Calculated properties

ordered AlSb₀.₇₅As₀.₂₅ [P4̄3m], strontium replacing aluminum, an ordered alloy; HSE06 (remark: not checked against measurements); most positive stable charge state: 0.00 e; lower end of the stable charge-state range: -1 e
B on Si's site with added H near the interface of nitrided SiO2 on 4H-SiC(11-20), 1.9 Å into the 4H-SiC from interface 1; HISS (remark: one site in one model; one charge is only metastable; the same calculation in HSE06 missed its lab check); Fermi level above the 4H-SiC VBM at which charge states +2 and +1 have equal formation energy: -0.32 eV; Fermi level above the 4H-SiC VBM at which charge states 0 and -1 have equal formation energy: 4.10 eV